formula; symmetry; case; functional; remark; result; experiment
TaNbC2; P3m1; on the lattice of TaNbN2; GGA-PBE; -; "mean nearest-neighbour distance 2.051 Å; mean bond length between the C site and its 4 nearest neighbours 2.063 Å"; -
WMoTe4; -; sheet, -2% uniaxial strain along a shortest lattice vector; GGA-PBE; doubtful: it includes the strain energy of another functional's geometry; E_strained − E_unstrained 7.959 meV/atom; -
L12 LaPd3; -; (001) biaxial strain, ε = -3%; GGA-PBEsol; doubtful; electronic DOS in a window of about ±0.2 eV centered on the Fermi energy 0.253 states/eV per atom; -
gallium(II) sulfide; -; isolated sheet; HSEsol; -; IP 6.91 eV; -
ordered Hf0.5Ti1.5NbN3; P3m1; -; MACE-MPA-0 (machine-learned potential); -; formation energy from the elements -1.51 eV/atom; -
TiMo2SiC4; P3m1; P3m1 atomic arrangement with 40% mixed pairs; SevenNet-l3i5 (machine-learned potential); -; V/N 12.4 Å^3/atom; -
LaRu3SiSb; P-6m2; +0.8% axial strain in the [1-100] direction; GGA-PBE; -; electronic DOS in a window of about ±0.2 eV centered on the Fermi energy 0.844 states/eV per atom; -
wurtzite gallium arsenide; P63mc; -0.75% axial strain in the [11-20] direction; LDA; -; computed bandgap 0.43 eV; unstrained GaAs (phase not stated): band gap = 1.43 eV (near room temperature)
PtSn2S6; -; sheet; GGA-PBE; -; IP 6.37 eV; -
Ta2NbN3; Imm2; -2.25% uniaxial strain along [010]; GGA-PBE; -; computed bandgap 0.00 eV; -
indium monoselenide; -; isolated sheet; GGA-PBEsol; -; IP 6.02 eV; -
ordered Cd0.5Zn0.5S0.75Se0.25; P3m1; -; LDA; -; effective mass of electrons 0.12 m0; -